Calculated properties

Compound & Space group & System & Method & Remark & Ionization energy [eV] \\
\hline
silver thioarsenate (Ag3AsS4) & Pmn21 & (100) surface, d_slab = 11.6 Å & DFT-HSE06 & - & 6.4 \\
BaY2NiO5 & Immm & (100) surface, 7.5 Å film & DFT-HSE06 & not the ground state; doubtful: two programs disagree under PBEsol & 4.7 \\
TeSe2 & C2 & two-dimensional crystal, 3-layer slab & rVV10 & - & 5.2 \\
GaAl3BAs5 & R3m & (11-20) surface, d_slab = 3.9 Å & r2SCAN+D4 & - & 5.6 \\
PdNiF6 & R-3 & (11-20) surface, d_slab = 12.3 Å & HISS & - & 10.9 \\
W2TiSiC4 & P3m1 & (11-20) surface, d_slab = 8.0 Å & optPBE-vdW & - & 4.7 \\
CrAlSe3 & P21/m & two-dimensional crystal, thickness 1 layer & rVV10 & - & 5.7 \\
In3SeF7 & - & substitutional O impurity at the F site (site 1 of 3) in a sheet, 1/21 substitution & HISS & doubtful & 8.0 \\
fergusonite lutetium niobate & - & (110) surface, d_slab = 9.3 Å & DFT-r2SCAN & - & 5.8 \\
MgPbS2 & R-3m & (11-20) surface, 5.8 Å film & DFT-r2SCAN & - & 4.5 \\
BaSiTe3 & P-1 & (100) surface, 11.3 Å film & DFT-PBEsol & - & 4.5 \\
InAl4P2As3 & Imm2 & (100) surface, d_slab = 6.0 Å & MS2 & - & 5.2 \\
YCuO3 & Pnma & (100) surface, 9.3 Å film & DFT-PBEsol & - & 5.9 \\
In5NP3As & Cm & (010) surface, d_slab = 6.1 Å & DFT (LDA) & - & 5.3 \\
Sc6TeO12 & R-3 & (11-20) surface, d_slab = 9.2 Å & N12-SX & - & 6.2 \\
double perovskite Sr2IrCuO6 & - & (100) surface, d_slab = 10.6 Å & DFT-r2SCAN & not the ground state & 5.2 \\
CaPS3 & C2/m & sheet, 2 layers & r2SCAN+D3(BJ) & - & 7.1 \\
Cd3S2Te & P63mc & (10-10) surface, d_slab = 7.4 Å & DFT-HSE06 & - & 5.6 \\
AlB3As4 & R3m & (11-20) surface, d_slab = 8.7 Å & DFT-HSE06 & doubtful: this k-mesh is coarse for a metal & 5.4 \\
CsRbAuCl & R3m & (11-20) surface, 9.6 Å film & DFT-r2SCAN & - & 4.6 \\
GaB2P2Sb & P3m1 & (11-20) surface, d_slab = 7.2 Å & HLE16 & - & 6.2 \\
V2MoO6 & P42/mnm & (100) surface, d_slab = 4.7 Å & DFT-HSE06 & - & 5.8 \\
TlO3Cl & R3m & (11-20) surface, d_slab = 11.9 Å & HSEsol & - & 7.7 \\
Cu2HgGeSe2Te2 & Fmm2 & (110) surface, d_slab = 6.0 Å & DFT (LDA) & - & 5.1 \\
Ag2SiAs2 & I-42d & (110) surface, d_slab = 9.6 Å & sX-LDA & - & 5.5 \\
Sr2AlBiO6 & I4/m & (100) surface, d_slab = 5.6 Å & HISS & - & 6.6 \\
CsTl2NbTe4 & I-42m & (100) surface, d_slab = 8.2 Å & DFT-PBEsol & - & 5.3 \\
CdHg3ZnTe5 & R3m & (11-20) surface, d_slab = 4.5 Å & DFT-HSE06 & - & 5.6 \\
Cd2P3I & C2/c & (010) surface, d_slab = 9.3 Å & optB86b-vdW & - & 4.6 \\
Be2Zn3Se5 & R3m & (11-20) surface, 3.8 Å film & vdW-DF2 & - & 6.3 \\
Mg2TaN3 & - & slab cut parallel to the (100) plane, ~10 Å slab cut parallel to {11-20} of the hexagonal parent structure, with Cd occupying the outermost Mg sites & DFT-PBEsol & - & 5.2 \\
chromium selenide bromide (CrSeBr) & P3m1 & two-dimensional crystal, thickness 1 layer & DFT-HSE06 & doubtful & 6.4 \\